Simulation summary

At the r2SCAN meta-GGA level, Ca3Au9Sn2 (C2/m, #12) shows an E_f of -0.53 eV/atom.